Computed values

formula & case & functional & d(O–Ge) at the TS (bond formed) [Å] & d(H–Ge) at the TS (bond formed) [Å] & transition-state interatomic distance of the O–H bond broken in the reaction [Å] & lower bound on the imaginary vibrational wavenumber of the transition state [cm^-1] \\
\hline
otherwise Cl-covered Ge(001)-2×1 & reaction H2O(g) → OH* + H* (dissociative adsorption) at the two atoms of one dimer (bare Ge and bare Ge), 2.56 nm² cell & r2SCAN+rVV10 & 1.91 & 1.76 & 1.40 & 1247 \\